Computed values

| compound | system | method | In-O Wiberg bond order (bond to the leaving group) | intrinsic atomic orbital charge on the central In [e] | intrinsic atomic orbital charge on the leaving O [e] | In-O Wiberg bond order (forming bond) |
|---|---|---|---|---|---|---|
| second transition state in the aqueous cleavage of the In-O bond of In(OH)2(H2O)-OIn(OH)2(H2O) (a cluster model of In2O3) by acetic acid | 3 further explicit waters, etchant at 1 mol/L, a path on which the metal first binds the new group; at this point: In-O forms | ωB97M-V/SMD//B3LYP-D4 | 0.42 | 1.53 | -0.90 | 0.16 |